Computed values

elemental tantalum (Im-3m) ([110] tensile deformation with full transverse and shear relaxation) was studied in r2SCAN, where its min. phonon freq. (7.5% tensile strain, small-supercell q-points, excl. Γ acoustic modes, imaginary if < 0) equals -0.17 THz.